Calculated properties

With PBEsol, we obtain for TiV2WSi8 (P2) a D(E) averaged from about 0.4 eV below to about 0.4 eV above EF of 0.414 states/eV per atom.
With BLYP, we obtain for ordered Al0.5In0.5O (I4mm, #107) a cell volume per atom of 16.3 Å3/atom.
With MACE-MPA-0 (machine-learned potential), we obtain for Ge8Sn4SeSTe10 (Cm, #8) a cell volume per atom of 29.1 Å3/atom.
With PBEsol, we obtain for the Al_Pt defect (next to 6 Se) in a sheet of ordered PtS0.5Se1.5 (on 1 of 12 sublattice sites) (remark: doubtful) a work function Φ of 5.93 eV.
With r²SCAN, we obtain for GeSiC (P-3m1, #164) a D(E) averaged from about 0.4 eV below to about 0.4 eV above EF of 0.088 states/eV per atom.
Calculations on KNaCu2Te2 (P-3m1, #164) with r²SCAN yield a hole effective mass mh* harmonically averaged over directions of 0.225 m_0.
With r²SCAN+rVV10, we obtain for FrCrN2 (Fd-3m, #227) a D(E) averaged from about 0.4 eV below to about 0.4 eV above EF of 0.400 states/eV per atom.
Calculations on Mo6Cr7 (R-3m, #166) with rMS-RPBEl yield a D(E) averaged from about 0.4 eV below to about 0.4 eV above EF of 1.081 states/eV per atom.
With r²SCAN, we obtain for the Zn_Ga defect (site 2 of 2) in InGaAl2Sb4 (Amm2, #38) (on 1 of 4 sublattice sites) an a of 4.408 Å, a lattice constant b of 8.822 Å, a unit-cell parameter c of 25.12 Å, a ⟨dNN⟩ (dopant site, 4-fold coordination) of 2.644 Å and a relative variation of the volume per atom of -0.286 %.
With r²SCAN, we obtain for Ni6InSb (P-6m2, #187) a D(E) averaged from about 0.4 eV below to about 0.4 eV above EF of 0.873 states/eV per atom.
With PBEsol, we obtain for HgZn4STe4 (Imm2, #44) a bulk elastic modulus of 52 GPa.
With PBEsol, we obtain for Nb3V3GeSi2 (P-62m, #189) a cell volume per atom of 14.7 Å3/atom.
With PBEsol, we obtain for the neutral Xe_i defect in Li2Cu2TeO6 (C2/m, #12) (supercell of 33 atoms) a total spin moment ms of the cell of 0.000 Bohr magnetons and a maximum site-projected spin moment of 0.541 Bohr magnetons.
Calculations on the Ta_Hf defect in HfFe4Pt (F-43m, #216) (on 1 of 4 sublattice sites) with WC yield a D(E) averaged from about 0.4 eV below to about 0.4 eV above EF of 0.907 states/eV per atom, a spin polarization near EF of -26.29 %, a total spin moment ms of the cell of 31.7 Bohr magnetons and a maximum site-projected spin moment of 2.033 Bohr magnetons.
With HSEsol, we obtain for TaNb2WC4 (R3m, #160) a calculated energy band gap of 0.00 eV.
With PET-MAD-S 1.6 (machine-learned potential), we obtain for the (001) face of MoAl2 (Cmcm, #63) (9.2 Å thick film) a γ_surf of 2.34 J/m^2.